V2N (P-31m), Al diffusing by the vacancy mechanism, replacing vanadium, with a vanadium-site vacancy as its partner
functional: PBEsol on r²SCAN geometries
remark: not checked against measurements; activation energies built on it missed their lab check
activation energy for migration within the (001) plane: 2.72 eV
upper bound on the migration barrier for three-dimensional diffusion: 2.89 eV
maximum saddle-point energy of the dopant-moving jumps, with the lowest dopant–vacancy pair as zero: 1.31 eV

W (Im-3m), Ti migration by the vacancy mechanism, on W's site, paired with a vacancy of W
functional: r2SCAN
remark: not checked against measurements
3D migration barrier: 1.93 eV
maximum saddle-point energy of the dopant-moving jumps, with the lowest dopant–vacancy pair as zero: 1.37 eV
solute–vacancy binding energy (positive = attractive): -0.08 eV

Si, Au interstitial migration, path: the lowest for long-range travel, charge +1
functional: HSE06
diffusion barrier: 0.11 eV

MoSi2 (I4/mmm), Ta migration by the vacancy mechanism, on Mo's site, paired with a vacancy of Mo
functional: PBEsol on r²SCAN geometries
remark: not checked against measurements; a structure wasn't relaxed in its final electronic state; an upper bound; activation energies built on it missed their lab check
activation energy for migration within the (001) plane: 6.25 eV
upper bound on the migration barrier for three-dimensional diffusion: 9.34 eV
maximum saddle-point energy of the dopant-moving jumps, with the lowest dopant–vacancy pair as zero: 5.72 eV

Y atom adsorbed on Y-terminated C15-Al2Y(100), bulk-truncated surface, most stable termination
functional: PBEsol
remark: the same calculation in r2SCAN missed its lab check on pure metals' adatoms; its lowest form is Y on Al's site plus Al adatom; this ideal face wouldn't be stable in equilibrium
E_m (slower of two perpendicular surface axes): 1.36 eV
activation energy of diffusion, formation plus migration (along the slower of two perpendicular surface axes, stoichiometric crystal at 300 °C): 1.81 eV
migration barrier counted from the lowest metastable state on its path (along the slower of two perpendicular surface axes): 0.94 eV
migration energy along the faster of two perpendicular surface directions: 0.72 eV
activation energy of diffusion, formation plus migration (along the faster of two perpendicular surface axes, stoichiometric crystal at 300 °C): 1.17 eV
migration barrier counted from the lowest metastable state on its path (along the faster of two perpendicular surface axes): 0.30 eV

Sc vacancy defect on the CrB-type ScSi(010) surface terminated by both Sc and Si atoms, bulk-truncated surface, most stable termination
functional: RPBE
remark: the same calculation in r2SCAN missed its lab check on pure metals' adatoms
activation energy for migration along [001]: 2.79 eV
ΔE_f + ΔE_m for diffusive transport along [001], stoichiometric crystal at 300 °C: 3.32 eV
migration energy perpendicular to [001]: 2.97 eV
activation energy for diffusion perpendicular to [001] (formation + migration), stoichiometric crystal at 300 °C: 3.50 eV

diffusion of the pair of substitutional S and a vacancy on Rh sites in bulk CsCl-type RhAl
functional: PBEsol
remark: not checked against measurements
migration barrier E_m: 3.43 eV

Ta (Im-3m), Ru interstitial migration
functional: PBEsol on r²SCAN geometries
remark: not checked against measurements; a lower path may be missing; activation energies built on it missed their lab check
3D migration barrier: 0.23 eV

zircon-type ZrSiO4, B interstitial migration, path: the lowest for long-range travel along one line, charge +3
functional: HSE06
remark: not checked against measurements
diffusion barrier: 0.57 eV
volume of migration, defined as +∂E_m/∂p: 1.8 Å3
slope of migration energy vs. tensile biaxial strain in the (001) plane: -57 meV/%
(∂E_m/∂ε)_min over orientations, uniaxial stress along [100], tension positive: -39 meV/%
max. dE_m/dε over orientations (uniaxial stress ∥ [100], tensile ε > 0): -16 meV/%

diffusion of the Al vacancy in bulk CsCl-type RuAl
functional: r2SCAN
remark: not checked against measurements; not relaxed in its magnetic state
migration barrier E_m: 2.61 eV

TaC (Fm-3m), Ag interstitial migration
functional: HSE06 on r²SCAN geometries
remark: not checked against measurements; a hybrid on so coarse a k-mesh is unreliable in a metal
3D migration barrier: 2.86 eV

the Ti vacancy on Al/Ti-terminated Cmmm Al2Ti(010), ideal cut, lowest-energy termination, with the a axis shorter than b
functional: RPBE
remark: the same calculation in r2SCAN missed its lab check on pure metals' adatoms; uses lower magnetic states in which it wasn't relaxed
activation energy for migration along [100]: 2.50 eV
ΔE_f + ΔE_m for diffusive transport along [100], stoichiometric crystal at 300 °C: 2.80 eV
migration energy perpendicular to [100]: 2.47 eV
activation energy for diffusion perpendicular to [100] (formation + migration), stoichiometric crystal at 300 °C: 2.78 eV

ZnO, Ag interstitial migration, path: the lowest for long-range travel within one plane, charge +1
functional: r2SCAN
remark: not checked against measurements
diffusion barrier: 0.44 eV

hafnon (HfSiO4), Al interstitial migration, path: the lowest for long-range travel along one line, charge +3
functional: r2SCAN
remark: not checked against measurements
diffusion barrier: 0.53 eV
volume of migration, defined as +∂E_m/∂p: 2.5 Å3
slope of migration energy vs. tensile biaxial strain in the (001) plane: -82 meV/%
strain coefficient of the migration energy under uniaxial tension along [100]: -39 meV/%

Ru2Si (Pnma), silicon-on-ruthenium-site plus ruthenium monovacancy pair
functional: RPBE
remark: the same calculation in r2SCAN missed its lab check on diffusion in compounds; a lower path may exist
E_m (∥ a): 1.38 eV
diffusion activation energy Q along the a axis, defect formation plus migration, stoichiometric composition at 300 °C: 3.52 eV
migration barrier along b: 1.19 eV
activation energy for diffusion along b (formation + migration), stoichiometric crystal at 300 °C: 3.32 eV
E_m (∥ b) from the lowest metastable minimum on the path: 0.99 eV
migration barrier along c: 1.38 eV

MnP-type NiSi (Pnma), As migration by the vacancy mechanism, path: the lowest for long-range travel along one line, on Si's site, paired with a vacancy of Si
functional: RPBE
remark: not checked against measurements
diffusion barrier: 1.39 eV
volume of migration, defined as +∂E_m/∂p: 5.3 Å3
slope of migration energy vs. tensile biaxial strain in the (001) plane: -70 meV/%
strain coefficient of the migration energy under uniaxial tension along [100]: -50 meV/%

TiSi2 (Fddd), Co interstitial migration, lattice constants ordered as a < b < c
functional: RPBE on r²SCAN geometries
remark: not checked against measurements
3D migration barrier: 1.89 eV
solution energy at the highest saddle point, relative to bulk Co: 2.55 eV

diffusion of the Co self-interstitial along the coincidence interface of Si-terminated CoSi2(111) with two sheets of graphene, 3 surface cells on 7 of graphene, rotated 10.9°, with graphene strained by 0.1% and 0.1%
functional: r²SCAN+rVV10
remark: the same calculation in r2SCAN missed its lab check; an idealized interface; not relaxed in its magnetic state; a lower path may exist
migration energy barrier in the [-101] direction: 1.55 eV
migration energy barrier in the [1-21] direction: 1.55 eV
lowest-direction migration energy relative to bulk: -1.19 eV
migration barrier in the easiest direction minus the bulk's, plus the segregation energy: -1.45 eV

OsSi (Pm-3m), Si vacancy (V_Si)
functional: r2SCAN
remark: this method missed its lab check on diffusion in compounds; uses lower magnetic states in which it wasn't relaxed
diffusion barrier: 2.03 eV
sum of defect formation energy and migration barrier, stoichiometric crystal at 300 °C: 2.92 eV

AlV2C (P6_3/mmc), Cu interstitial migration
functional: r2SCAN
remark: not checked against measurements
activation energy for migration within the (001) plane: 0.75 eV
upper bound on the migration barrier for three-dimensional diffusion: 7.07 eV
solution energy at the highest saddle point, relative to bulk Cu: 2.84 eV

diffusion of the Si self-interstitial along the coincidence interface of tetragonal WSi2(110) with Ta-terminated WC-type TaN(0001), commensurate 4:9 interface supercell, rotated 0.2°, TaN strained 3.1%/2.3%
functional: PBEsol
remark: the same calculation in r2SCAN missed its lab check; an idealized interface
migration energy barrier in the [-111] direction: 1.03 eV
in-plane diffusion barrier normal to [-111]: 1.03 eV
lowest-direction migration energy relative to bulk: 0.60 eV
migration barrier in the easiest direction minus the bulk's, plus the segregation energy: -2.67 eV

W2C (P-31m), Cu interstitial migration
functional: PBEsol on r²SCAN geometries
remark: not checked against measurements
activation energy for migration within the (001) plane: 1.94 eV
upper bound on the migration barrier for three-dimensional diffusion: 3.13 eV
solution energy at the highest saddle point, relative to bulk Cu: 5.22 eV

PtAl2 (Fm-3m), interstitial Pt
functional: RPBE
remark: the same calculation in r2SCAN missed its lab check on diffusion in compounds
diffusion barrier: 2.35 eV
sum of defect formation energy and migration barrier, stoichiometric crystal at 300 °C: 2.93 eV

vacant Cu site on the (100) surface of C2/m-phase CuAl with mixed Al/Cu termination, ideal surface cut, minimum-energy termination, setting with β = 125°
functional: PBEsol
remark: the same calculation in r2SCAN missed its lab check on pure metals' adatoms; this ideal face wouldn't be stable in equilibrium
activation energy for migration along [0-10]: 0.98 eV

Rh, vacancy-mediated Ga diffusion on the Rh sublattice, path: the lowest for long-range travel
functional: PBEsol
diffusion barrier: 1.78 eV

TaTiN2 (I4_1/amd), Cu interstitial migration, alloy with ordered site occupancies
functional: RPBE on r²SCAN geometries
remark: not checked against measurements
diffusion barrier along [100]: 0.67 eV
3D migration barrier: 0.76 eV
solution energy at the highest saddle point, relative to bulk Cu: 7.91 eV

the Al vacancy on Al/Ni-terminated CsCl-type NiAl(211), ideal cut
functional: RPBE
remark: the same calculation in r2SCAN missed its lab check on pure metals' adatoms
activation energy for migration along [01-1]: 1.24 eV
ΔE_f + ΔE_m for diffusive transport along [01-1], stoichiometric crystal at 300 °C: 1.75 eV

Zr2Si (I4/mcm), native Zr interstitial (Zr_i)
functional: r2SCAN
remark: this method missed its lab check on diffusion in compounds
migration barrier along c: 0.55 eV
activation enthalpy for diffusion parallel to c, ΔH_f + ΔH_m, at stoichiometry and 300 °C: 6.84 eV

TaSi2 (P6222), interstitial Si
functional: r2SCAN
remark: this method missed its lab check on diffusion in compounds
migration barrier perpendicular to the c axis: 0.57 eV
activation energy for diffusion in the basal plane (formation + migration), stoichiometric crystal at 300 °C: 4.66 eV
basal-plane migration barrier relative to the lowest metastable state on the path: 0.13 eV
migration barrier along c: 0.57 eV
activation enthalpy for diffusion parallel to c, ΔH_f + ΔH_m, at stoichiometry and 300 °C: 4.66 eV
migration energy along c, referenced to the lowest-energy metastable state on the migration path: 0.13 eV

Mo surface vacancy on bcc Mo(110), bulk-truncated surface
functional: RPBE
remark: the same calculation in r2SCAN missed its lab check on pure metals' adatoms
activation energy for migration along [001]: 1.25 eV
diffusion activation energy E_A ∥ [001] (formation plus migration): 2.60 eV
migration energy perpendicular to [001]: 1.25 eV
diffusion activation energy (formation + migration) across [001]: 2.60 eV

TiN, vacancy-mediated W diffusion on the Ti sublattice, path: the lowest for long-range travel
functional: RPBE
remark: not checked against measurements
diffusion barrier: 4.12 eV

3C-SiC (F-43m), Co migration by the interstitial mechanism, path: the lowest for long-range travel, charge 0
functional: HSE06
remark: not checked against measurements
diffusion barrier: 2.38 eV
volume of migration, defined as +∂E_m/∂p: 4.3 Å3
lowest slope of migration energy vs. tensile biaxial strain in the (001) plane among hop orientations: -140 meV/%
maximum ∂E_m/∂ε_biax over orientations, (001) plane, tensile strain positive: -56 meV/%
(∂E_m/∂ε)_min over orientations, uniaxial stress along [110], tension positive: -108 meV/%
max. dE_m/dε over orientations (uniaxial stress ∥ [110], tensile ε > 0): 22 meV/%